{"formula": "InLiSe2 (10-10)", "sg": "R-3m", "case": "9.0 Å film", "xc": "DFT (LDA)", "electron work function [eV]": 5.54}
{"formula": "Ni2Pd3Co2", "sg": "R3m", "xc": "SevenNet-l3i5 (machine-learned potential)", "volume per atom [Å^3/atom]": 13.1}
{"formula": "Cu4Co2Ni5", "sg": "Cm", "xc": "DFT-r2SCAN", "remark": "doubtful: it includes the strain energy of another functional's geometry", "heat of formation [eV/atom]": 0.07}
{"formula": "ZnLiRbTeS", "sg": "C2221", "xc": "DFT-HSE06", "theoretical band gap E_g [eV]": 2.93}
{"formula": "Ga4Al3As7", "sg": "Imm2", "case": "Si substituting for As (site 4 of 7), 1 in 14", "xc": "DFT-r2SCAN", "unit-cell edge length a [Å]": 3.998, "b-axis length [Å]": 3.999, "cell parameter along the c axis [Å]": 39.89, "mean distance between the dopant and its 4 nearest neighbours [Å]": 2.405, "change in cell volume per atom [%]": -0.144}
{"formula": "MoPt2Cu", "sg": "P4/mmm", "case": "W substituting for Mo, 1 in 8", "xc": "OFR2", "DOS near E_F (about ±0.4 eV) [states/eV per atom]": 0.596}
{"formula": "Cu4Ag3Co", "sg": "R3m", "xc": "SevenNet-l3i5 (machine-learned potential)", "compression modulus [GPa]": 131}
{"formula": "HfAgScS4", "sg": "Imma", "xc": "DFT-HSE06", "theoretical band gap E_g [eV]": 1.58}
{"formula": "Ca2PF", "sg": "Pmmn", "case": "(010) surface, 8.5 Å film", "xc": "DFT-r2SCAN", "ionization potential (IP) [eV]": 2.14}
{"formula": "PdV7", "sg": "I4/mmm", "case": "Pt atom occupying a Pd lattice site, 1 in 4", "xc": "MACE-MPA-0 (machine-learned potential)", "substitution energy [eV]": -1.11}
{"formula": "stannite-type HgCu2SiTe4 (100)", "case": "6.1 Å film", "xc": "DFT-HSE06", "theoretical smallest direct gap [eV]": 1.269}
{"formula": "InHf4Te8", "sg": "R-3m", "case": "neutral interstitial Te, 52-atom cell, from the pure elements", "xc": "PET-OMAD-S (machine-learned potential)", "defect formation enthalpy ΔH_f [eV]": 1.12}
{"formula": "IrRu2Hf3", "sg": "P4/mmm", "xc": "DFT-HSE06", "DOS near E_F (about ±0.2 eV) [states/eV per atom]": 0.354}
{"formula": "AlPt2Mn (110)", "sg": "P4/mmm", "case": "16.1 Å film", "xc": "DFT-r2SCAN", "remark": "not the ground state", "magnetization M [μ_B/atom]": 1.11}
{"formula": "ZrHf5S2Se10", "sg": "P1", "xc": "HSE06+D3", "alloy formation enthalpy from the P31m parent compounds Zr3SSe5 and Hf3SSe5 [meV atom⁻¹]": 0.430}
{"formula": "Ir2Ba2SO3", "sg": "Pm", "xc": "DFT-r2SCAN", "density [g cm⁻³]": 7.987, "mean nearest-neighbor separation [Å]": 2.233, "unit-cell edge length a [Å]": 5.465, "b-axis length [Å]": 5.297, "cell parameter along the c axis [Å]": 5.955, "lattice parameter β (conventional cell) [degrees]": 116.9}
{"formula": "Zn2Cd3S4Te", "sg": "Imm2", "case": "neutral Zn antisite on the Cd site (site 1 of 3), 30-atom cell, from the pure elements", "xc": "PET-OMAD-S (machine-learned potential)", "defect formation enthalpy ΔH_f [eV]": -0.22}
{"formula": "Sc3Hf2N4", "sg": "C2/m", "case": "(001) surface, 13.4 Å film", "xc": "HISS", "remark": "doubtful: it includes the strain energy of another functional's geometry", "specific surface energy [J/m^2]": 2.16}
{"formula": "Al4Mo (100)", "sg": "I4/m", "case": "9.8 Å film", "xc": "DFT-HSE06", "remark": "doubtful: it includes the strain energy of another functional's geometry", "specific surface energy [J/m^2]": 1.90}
{"formula": "SnPbSe2", "case": "neutral Pb antisite on the Se site (next to 3 Pb) in a sheet, 36-atom cell", "xc": "DFT (LDA)", "remark": "doubtful", "electron work function [eV]": 5.26}
{"formula": "PtIr2Fe (100)", "sg": "I-4m2", "case": "3.8 Å film", "xc": "BLYP", "remark": "doubtful: it includes the strain energy of another functional's geometry", "specific surface energy [J/m^2]": 1.85}
{"formula": "Al4Sc3YN8", "sg": "Cm", "case": "neutral interstitial O atom, 48-atom cell, from the pure elements", "xc": "SevenNet-l3i5 (machine-learned potential)", "defect formation enthalpy ΔH_f [eV]": -0.45}
{"formula": "Ru2VMg", "sg": "P4/mmm", "case": "neutral Ru monovacancy, 32-atom cell", "xc": "DFT-HSE06", "DOS near E_F (about ±0.4 eV) [states/eV per atom]": 0.450}
{"formula": "InLaO3 (010)", "sg": "P21/m", "case": "8.2 Å film", "xc": "rVV10", "conduction band minimum below the vacuum level [eV]": 3.00}
{"formula": "Ga3RhLa (100)", "sg": "I4mm", "case": "8.6 Å film", "xc": "PET-OMAD-S (machine-learned potential)", "specific surface energy [J/m^2]": 1.04}
{"formula": "In4NAs2Sb", "sg": "R3m", "xc": "TM", "DOS near E_F (about ±0.4 eV) [states/eV per atom]": 0.123}
{"formula": "Lu4Y3LaO12", "sg": "Pm", "xc": "DFT-PBEsol", "volume per atom [Å^3/atom]": 13.6}
{"formula": "BiMnO4 (110)", "sg": "I41/amd", "case": "10.2 Å film", "xc": "DFT-PBEsol", "specific surface energy [J/m^2]": 0.45}
{"formula": "MoVSi (10-10)", "sg": "P-62m", "case": "23.0 Å film", "xc": "DFT-PBEsol", "DOS near E_F (about ±0.2 eV) [states/eV per atom]": 0.635}
{"formula": "HgCuAgGeTe4", "sg": "I-4", "xc": "DFT-r2SCAN", "theoretical HOMO-LUMO gap [eV]": 0.000}
{"formula": "Al3GaIn2Sb6", "sg": "P3m1", "case": "neutral In monovacancy (site 2 of 2), 36-atom cell", "xc": "B1WC", "remark": "doubtful", "M_tot per cell [Bohr magnetons]": 0.000, "largest local magnetic moment (spin contribution) [Bohr magnetons]": 0.035}
{"formula": "SrPdNiAl5", "sg": "Imm2", "xc": "PET-OMat-S (machine-learned potential)", "heat of formation [eV/atom]": -0.54}